Computed values

crystal & space group & theory & mean density of states in a window of roughly ±0.4 eV centred on E$_F$ [states/eV per atom] \\
\hline
SbB$_2$N$_3$ & No. 156 & WC & 0.102 \\